{"compound": "methylated amorphous SiO2 (a model of SiOCH), with 2.8 Si-CH3 and 1.4 OH per nm², carrying the product of O-H* + Mo(NtBu)2(NMe2)2 → O-Mo(NtBu)2(NMe2)* + HNMe2", "system": "H2 adsorbed, 1.45 nm² cell", "method": "rev-vdW-DF2//r2SCAN+rVV10", "remark": "not checked against measurements; one patch of a glass that a learned potential made; the reference surface relaxed to a lower form; the slab may have a lower form", "molecular adsorption energy (negative if bound) [eV]": -0.06}
{"compound": "amorphous Si₃N₄ surface with 4.3 NH₂ nm⁻² and 4.3 NH nm⁻²", "system": "MoO2Cl2 adsorbed on a full inhibitor layer of benzenethiol (bound by PhSH + NH2* → C6H5S* + NH3; 3.4 per nm²), A = 1.16 nm² per cell", "method": "ωB97M-V//r2SCAN+rVV10", "remark": "not checked against measurements; one patch of a glass that a learned potential made; the slab has a lower form", "molecular adsorption energy (negative if bound) [eV]": -0.66}